A (10-10) slab of hexagonal close-packed nickel (17.2 Å thick layer) was studied in DFT-PBE, where its average DOS within approximately ±0.2 eV of the Fermi level equals 1.986 states/eV per atom, its spin polarization ratio near the Fermi energy equals -82.69 % and its maximum local spin moment equals 0.761 μB. Within DFT-PBEsol, CdSnPAs [R3m] (remark: doubtful) is found to have an average DOS within approximately ±0.2 eV of the Fermi level of 0.092 states/eV per atom. The (11-20) surface of Ti2CO [R-3m] (4.5 Å film) was studied in RPBE, where its average DOS within approximately ±0.2 eV of the Fermi level equals 0.456 states/eV per atom. Within DFT-PBEsol, a (100)-cut slab of hafnium monosilicide (thickness ~14 Å, Sc replacing the outermost Hf atoms) is found to have an average DOS within approximately ±0.2 eV of the Fermi level of 0.437 states/eV per atom. The (11-20) surface of NaMoO2 [R-3m] (4.2 Å film) was studied in DFT-r2SCAN, where its average DOS within approximately ±0.2 eV of the Fermi level equals 0.536 states/eV per atom. The (010) surface of W3Mo [Cmmm] (9.0 Å film) was studied in DFT-r2SCAN, where its average DOS within approximately ±0.2 eV of the Fermi level equals 0.701 states/eV per atom. A (001) film of MoGe2 (about 12 Å thick) was studied in DFT-r2SCAN, where its average DOS within approximately ±0.2 eV of the Fermi level equals 0.495 states/eV per atom. The (110) surface of VNiSi [F-43m] (5.7 Å film) was studied in AM05 (remark: doubtful), where its average DOS within approximately ±0.2 eV of the Fermi level equals 0.593 states/eV per atom and its spin polarization ratio near the Fermi energy equals -7.82 %. Within DFT-r2SCAN, a (1 1 0) slab of L10 NiCu (7.1 Å thick layer) (remark: doubtful) is found to have an average DOS within approximately ±0.2 eV of the Fermi level of 1.226 states/eV per atom. Within DFT-r2SCAN, the (010) surface of MoGeSi [Fdd2] (8.8 Å film) is found to have an average DOS within approximately ±0.2 eV of the Fermi level of 0.495 states/eV per atom. The (110) surface of B2 ZrRu [Pm-3m] (4.6 Å film) was studied in DFT (LDA), where its average DOS within approximately ±0.2 eV of the Fermi level equals 0.685 states/eV per atom. A sheet of HfSTe [P63mc] (4 layers) was studied in optB86b-vdW (remark: doubtful), where its average DOS within approximately ±0.2 eV of the Fermi level equals 0.295 states/eV per atom. A (110)-cut slab of MgSc$_{2}$Al (thickness ~7 Å, Ag replacing the outermost Mg atoms) was studied in DFT-PBEsol, where its average DOS within approximately ±0.2 eV of the Fermi level equals 0.874 states/eV per atom. Within DFT-r2SCAN, a (1 0 0) slab of Hf$_{5}$ZrN$_{6}$ [C2/m] (9.7 Å thick layer) is found to have an average DOS within approximately ±0.2 eV of the Fermi level of 0.372 states/eV per atom. Within DFT-PBEsol, a (1 1 0) slab of CsCl-type iron monoaluminide (6.1 Å thick layer) is found to have an average DOS within approximately ±0.2 eV of the Fermi level of 1.298 states/eV per atom, a spin polarization ratio near the Fermi energy of -70.47 % and a maximum local spin moment of 1.888 μB. Within DFT (LDA), a (10-11) slab of hcp yttrium [P6$_{3}$/mmc] (8.2 Å thick layer) is found to have an average DOS within approximately ±0.2 eV of the Fermi level of 2.116 states/eV per atom.